Computed values

Pt (Fm-3m), interstitial O (O<sub>i</sub>) diffusion by r²SCAN+rVV10 on rescaled r²SCAN geometries (remark: the same calculation in r2SCAN missed its lab check on diffusivities; run without spin, though r2SCAN would give the crystal moments) → activation barrier for 3D migration neglecting zero-point vibrational energy 1.67 eV, migration energy E<sub>m</sub> for three-dimensional diffusion including r2SCAN ZPE 1.63 eV
GaAs, Ni-for-Ga substitution (Ni<sub>Ga</sub>), charge -1, 2 unpaired electrons by PBEsol (remark: its small supercell probably lowers the symmetry; from a small supercell, whose images affect the defect strongly) → shortest Ni–As distance around Ni (×4) 2.31 Å
step WCl<sub>5</sub>* + Si* → WCl<sub>4</sub>* + SiCl* on the Si-terminated (112) facet of the tetragonal phase of WSi<sub>2</sub> by optB88-vdW//rev-vdW-DF2 (remark: the same calculation in rev-vdW-DF2 missed its lab check; a lower path, on which other bonds change too, may exist; a reactant or product has no intact minimum) → reaction barrier referenced to the separately adsorbed reactants 0.99 eV
the aqueous equilibrium [Au(SO3)(H2O)]⁻ + SO3²⁻ ⇌ [Au(SO3)2]³⁻ + H2O, ligand, in any protonation state: sulfite by ωB97M-V/SMD//B3LYP-D4 with 12 explicit outer waters (remark: this method missed its lab check; the method's mean absolute error on like measurements is 1.8 log units) → log10 of the complex formation constant at 25 °C 7.3, ΔG° of reaction at 25 °C -41.8 kJ/mol
the second intermediate in the aqueous cleavage of the W-O bond of WO2(OH)-OWO2OH (a cluster model of WO3) by H3PO4, 3 further explicit waters, etchant at 1 mol/L, a path on which the metal first binds the new group; at this point: with the bond whole and a new group other than water on the metal by B3LYP-D4/C-PCM → distance between the central W and the leaving O 2.179 Å
adsorbate-free W (110) facet, Cl atom (in Cl4Ta; bonded to Ta) of reacted TaCl5 (split into Cl4Ta (on W) and Cl (on W)), coverage 0.88 per nm² by r²SCAN ΔSCF on r²SCAN+rVV10 geometries (remark: its lab check passed, but had no case like this; other products may be lower) → binding energy E<sub>b</sub> of the chlorine 2p3/2 level with respect to the Fermi energy after calibration to one experimental line 198.44 eV
adsorbed Ir cluster of size n = 3 on an isolated MoS<sub>2</sub> monolayer with a 1/16 fraction of S vacancies in its top S plane, lowest form found, unreacted with the surface by r²SCAN+rVV10 (remark: this method missed its lab check) → ΔE per atom relative to bulk metal 2.25 eV, E<sub>bind</sub> per atom, free-atom reference (positive = stable) 5.33 eV
Si-O hydrolysis aided by H<sub>2</sub>PO<sub>4</sub>⁻ (aqueous, SiO<sub>2</sub> modeled as the cluster Si(OSiH<sub>3</sub>)<sub>2</sub>(OH)-OSiH<sub>3</sub>), 3 further explicit waters, etchant at 1 mol/L, associative path by LC-ωPBE-D3(BJ)/SMD//B3LYP-D4 (remark: this method missed its lab check) → overall free-energy barrier ΔG‡ (25 °C, largest climb from the reactants or any earlier minimum) 61.8 kJ/mol, lg(k/s⁻¹) per bond from Eyring theory at 25 °C and c(etchant) = 1 mol/L 2.0
bare TiN(100) versus amorphous SiO<sub>2</sub> with 4.1 OH per nm², initial uptake of tricarbonyl(trimethylenemethane)ruthenium after the inhibitor benzenethiol (100 Pa; a full layer wherever it stays), precursor at 10 Pa by transition-state theory on r²SCAN+rVV10 (no better than guessing on published processes) (remark: this method missed its lab check on sticking probabilities; first steps on ideal surfaces, not a film's selectivity; one patch of a glass that a learned potential made; the limits are for a further step that takes 1 s or no time; the reference surface relaxed to a lower form; the slab has a lower form; this approach missed its lab check on selectivity; uptake on TiN(100) is rough) → lower-bound log₁₀ uptake-rate ratio, TiN(100)/SiO<sub>2</sub>, at 150 °C -10.7, lower-bound log₁₀ uptake-rate ratio, TiN(100)/SiO<sub>2</sub>, at 250 °C -8.8, lower-bound log₁₀ uptake-rate ratio, TiN(100)/SiO<sub>2</sub>, at 350 °C -7.5, upper limit of the common logarithm of the ratio of the uptake rate on the (100) surface of TiN to that on SiO<sub>2</sub> at 150 °C -8.2, upper limit of the common logarithm of the ratio of the uptake rate on the (100) surface of TiN to that on SiO<sub>2</sub> at 250 °C -5.2, upper limit of the common logarithm of the ratio of the uptake rate on the (100) surface of TiN to that on SiO<sub>2</sub> at 350 °C -2.5
pair of neutral Na and Xe atoms in vacuum, lowest electronic state found, relative to the separate atoms by scalar-relativistic Hartree-Fock (remark: not checked against measurements) → interatomic potential energy U(r) at r = 1.2 Å 52.56 eV, interatomic potential energy U(r) at r = 1.3 Å 38.20 eV, interatomic potential energy U(r) at r = 1.4 Å 28.29 eV, interatomic potential energy U(r) at r = 1.5 Å 21.07 eV, interatomic potential energy U(r) at r = 1.6 Å 15.67 eV, interatomic potential energy U(r) at r = 1.8 Å 8.543 eV
adsorbed SiH on the (321) surface of molybdenum, 1.11 nm² cell by rev-vdW-DF2 → work function Φ at 11.7 nm⁻² 4.56 eV, average Bader charge per adsorbate at a coverage of 11.7 nm⁻² -0.16 e, work function Φ at 12.6 nm⁻² 4.42 eV, average Bader charge per adsorbate at a coverage of 12.6 nm⁻² -0.14 e
gas-phase ligand exchange Ni(CH2CHCH2)Cp + Al(CH3)3 → Ni(CH3)Cp + Al(CH2CHCH2)(CH3)2 by ωB97M-V//ωB97X-D3(BJ) (remark: not checked against measurements; spin-contaminated) → enthalpy change at 298 K from the separated reactants to the singlet activated complex of step 1 of 2 39.4 kJ/mol
amorphous oxide with a metal composition of In:Ga:Zn = 3:2:1, O atom (neighbours Zn at 1.95 Å (which has 5 O), In at 2.02 Å (5 O), In at 2.34 Å (6 O); 1.89 Å from the defect) at an O vacancy (charge +2; the missing O was bonded to 3 In and 1 Ga; nearest metals In at 2.1 Å, In at 2.5 Å, In at 2.5 Å, Ga at 2.8 Å and Ga at 3.7 Å) by r2SCAN (remark: not checked against measurements; a learned potential made the glass; without the cell's charged background, about 0.2 eV higher per unit of positive charge; with the core hole its sign may differ) → initial-state O 1s core-level binding energy shift relative to the O average in the defect-free film -0.38 eV, initial-state O 1s core-level binding energy shift relative to the same atom in the defect-free structure -0.43 eV
TS for the homogeneous vapor-phase exchange of ligands that converts VOCl<sub>3</sub> and BH<sub>3</sub> into VH(O)Cl<sub>2</sub> and BH<sub>2</sub>Cl, singlet path, step 2 of 2 by ωB97X-D3(BJ) → B-Cl internuclear distance for the bond formed in going from reactants to products 1.89 Å, Mayer bond order of the new B–Cl bond made by the reaction 0.86
reactant complex of the gas-phase reaction Si(CH3)3(N(CH3)2) + B(OH)(OSiH3)2 → Si(CH3)3(OB(OSiH3)2) + HN(CH3)2, singlet; second reactant: a molecular model of boron's hydroxyl; surface modeled: silica by PBE0-D3(BJ)//ωB97X-D3(BJ) (remark: not checked against measurements) → enthalpy relative to the separated reactants at 298 K -44.2 kJ/mol
interstitial C at the coincidence interface of B20 CoSi(001) with bcc Ta(110), one solute atom per 1.15 nm², matched at 6:15 surface cells, rotated by 1°, Ta strained by 2.7% and -3.2% by PBEsol (remark: not checked against measurements; an idealized interface, with no sites tried inside the Ta; the interface was relaxed in a higher electronic state) → segregation energy at the most stable site, relative to an interstitial site in bulk CoSi (negative = favourable) -5.11 eV